Calculated properties

| Compound | Symmetry | System | Functional | Voronoi spin population of the atom [electrons] | s-orbital spin population in the atom's PAW sphere [electrons] | l = 1 component of the spin population in the atom's PAW sphere [electrons] | N_d↑ − N_d↓ in the atom's PAW sphere [electrons] |
|---|---|---|---|---|---|---|---|
| diamond cubic Si | Fd-3m | S on Si's site next to a vacancy of Si, charge +1, spin 1/2, about Cs symmetry, nucleus: Si with 4 Si at 2.35 to 2.36 Å, 3.81 Å from the atom with the most spin | HSE | 0.036 | 0.003 | 0.014 | 0.001 |